- Ir (iridium) (Fm-3m, no. 225), freestanding 1.78-nm-thick (111)-oriented thin film, thickness: 8 atomic layers, top-side adsorbate: ordered O at 7.8 atoms/nm², temperature: 300 K, transport direction: [10-1]: PBEsol on rescaled r2SCAN geometries (remark: not checked against measurements) width-normalized ballistic conductance 31.5 G₀/nm, ballistic conductance per unit cross-sectional area 1.38 ×10¹⁵ S/m², ballistic G/A as a fraction of the bulk value 0.675, ratio of electrical conductivity to that of the bulk for a common constant relaxation time 0.468, ballistic conductance relative to the clean film along the same crystal direction 0.794